Computed values

Within r2SCAN + Landauer transport, zinc at the Σ11 [1-10](113) symmetrical tilt grain boundary in body-centered cubic molybdenum (on Mo sites, solute coverage 3.04 atoms/nm²) (remark: this method missed its lab check on pure metals' clean boundaries; may not be converged) is found to have a ΔRA relative to the clean boundary of 0.305 fΩ m², a resistance-area product of 1.16 fΩ m², a mean electron reflectivity of 58.7 % and a G/A (Landauer) of 0.5047 ×10¹⁵ S/m². Co at the Σ9 (114)[1-10] symmetric tilt grain boundary in fcc Ir (substituting for Ir, 0.8 solute atoms per nm²) was studied in PBEsol + Landauer transport (remark: the same calculation in r2SCAN missed its lab check on pure metals' clean boundaries; a lower structure may exist; what a magnetic solute adds depends strongly on the functional; the functionals differ on the solute's moment; may not be converged), where its ΔRA relative to the clean boundary equals 0.001 fΩ m², its resistance-area product equals 0.544 fΩ m², its mean electron reflectivity equals 52.9 % and its G/A (Landauer) equals 0.9711 ×10¹⁵ S/m².